Computed values

Q: What does WC give for ReFePt (P3m1, No. 156) (remark: not the ground state)?
A: The computed VBM–CBM gap is 0.00 eV.